Calculated properties

- CdPbNa2Cl6 (R3, no. 146), uniaxially strained by +0.5% along [1-100]: vdW-DF-cx computed smallest direct gap 3.665 eV
- Al7N3Sb4 (R3, no. 146), lattice parameters set to Ga7N3Sb4 values: evGW0@r2SCAN computed smallest direct gap 1.551 eV
- ordered Sn0.5Si0.5O2 (Cmmm, no. 65), under biaxial strain of +2% in the (010) plane: DD-RSH-CAM computed smallest direct gap 4.907 eV
- GaY2Sc3N6 (P3m1, no. 156): HSE06 computed smallest direct gap 2.399 eV
- Na6K3As2P (Immm, no. 71), under biaxial strain of +3% in the (010) plane: PBEsol computed smallest direct gap 0.446 eV
- CdScNaH6 (P-6, no. 174): DD-RSH-CAM computed smallest direct gap 4.784 eV
- Al3BN2P2 (P3m1, no. 156): HISS (remark: doubtful) computed smallest direct gap 0.480 eV
- Sc2GaAlN4 (P2/m), +1% uniaxial strain along [100]: B3PW91 computed smallest direct gap 2.651 eV